DFT results

Formula  Space group  System  Theory  Remark  Vacuum work function [eV]
BiO8Sc2W (010) surface  Cmmm  film 10.3 angstroms in thickness  DFT-r2SCAN  -  6.0
AuMg4Zn3 (10-10) surface  R-3m  film 6.6 angstroms in thickness  DFT-PBEsol  -  3.9
TiW (110) surface  Cmme  film 7.7 angstroms in thickness  BEEF-vdW  -  4.0
FeNb2 (100) surface  I4/mmm  film 6.2 angstroms in thickness  N12  doubtful  3.7
HfScTe4  P2/m  freestanding sheet, 2 monolayers  HSE12  -  5.9
BiCuSr (11-20) surface  P63/mmc  film 6.9 angstroms in thickness  DFT-PBEsol  doubtful  3.8
Al5Fe2Ti (100) surface  I4/mmm  film 3.9 angstroms in thickness  DFT-PBEsol  -  4.4
Ga2Rh2Sr (010) surface  Fddd  film 5.2 angstroms in thickness  DFT-r2SCAN  -  3.9
Ca2AlF8  C2/m  (100) surface, 4.4 Å film  DFT-PBEsol  -  6.8
Sc2GaSn3  -  (001) film, about 8 Å thick (on the ordered crystal's own axes), with Al for the outermost Sn  MVS  -  3.7
In7GaSe8  -  neutral In vacancy (site 3 of 3) in a sheet, 32-atom cell  sX-LDA  doubtful  6.2
NiRuW2 (100) surface  I4/mmm  film 5.7 angstroms in thickness  DFT-HSE06  -  4.4